Simulation summary

crystal, system, method, remark, quadrupole coupling C_Q of ⁶⁷Zn [MHz], field-gradient asymmetry η
amorphous InGaZnO4, "Zn atom (bonded to 4 O; 2.71 Å from the defect) at interstitial H (charge +1; as a hydroxyl; nearest metals In at 2.6 Å, Ga at 2.7 Å, Zn at 2.7 Å, Zn at 2.8 Å and Ga at 3.0 Å)", r²SCAN, such values missed their lab check; a learned potential made the glass, 27.2, 0.56